DFT results

According to r2SCAN + T-matrix and Boltzmann transport, a Re atom occupying an In lattice site in ZnInGaO$_4$ (No. 160) (ordered cell, q = +1, 3 unpaired spins, no phonon-electron scattering, n$_{def}$ = 1e20 cm⁻³, isotropic average) (remark: this method missed its lab check on dopants that give free carriers; the defect's scattering is probably a little low; leaves out scattering by the defect's spin or reorientation; the real, disordered material conducts heat much less well) has a lattice thermal conductivity κ$_L$ at 300 K including only the force-constant perturbation of the defect of 22.6 W/m·K.